| Crystal | Symmetry | Functional | Magnetic moment [Bohr magnetons per atom] |
|---|---|---|---|
| cubic La3 Lu5 Ni8 | Pm-3m | r2SCAN | 0.00 |